Calculated properties

indium gallium aluminum antimonide InGaAlSb3 (P3m1, No. 156), [11-20] axis strained by +3.6%, remaining dimensions unchanged by DFT-PBEsol => average nearest-neighbor distance 2.702 Å, shortest Sb nearest-neighbour distance 2.662 Å, longest Sb–X distance (X = first-shell neighbor) 2.840 Å
WTiS2Se2 (P3m1), on the lattice of WSnS2Se2 by rev-vdW-DF2 => average nearest-neighbor distance 2.500 Å, average nearest-neighbor distance at the 6-coordinate Ti site 2.515 Å
NbW2 intermetallic (Fmmm, No. 69), ε_biax = +2.4% in the (001) plane, all other strains zero by DFT-PBE => average nearest-neighbor distance 2.779 Å, shortest Nb nearest-neighbour distance 2.847 Å, longest Nb–X distance (X = first-shell neighbor) 2.851 Å
Ti2Si3C5 (P3m1), +1% uniaxial strain along [0001], other dimensions held by DFT-PBEsol => average nearest-neighbor distance 1.927 Å, shortest Si nearest-neighbour distance 1.874 Å, longest Si–X distance (X = first-shell neighbor) 1.930 Å
GeBi3SbTe7 (P3m1, No. 156), [11-20] axis strained by +2.4%, remaining dimensions unchanged by rev-vdW-DF2 => average nearest-neighbor distance 3.071 Å, shortest Bi nearest-neighbour distance 3.077 Å, longest Bi–X distance (X = first-shell neighbor) 3.297 Å
ordered Cd0.5Zn0.5O (P-4m2, No. 115), +1.5% [110]/[001] shear strain by DFT (LDA) => average nearest-neighbor distance 2.010 Å, shortest Zn nearest-neighbour distance 1.959 Å, longest Zn–X distance (X = first-shell neighbor) 1.961 Å
In3SbBi2 (Pmm2, No. 25), ε_biax = +2% in the (001) plane, all other strains zero by DFT-PBEsol => average nearest-neighbor distance 3.077 Å, shortest Sb nearest-neighbour distance 3.048 Å, longest Sb–X distance (X = first-shell neighbor) 3.051 Å
tungstic oxide (WO3) (P-421m, No. 113) by DFT-PBE (remark: doubtful) => average nearest-neighbor distance 1.810 Å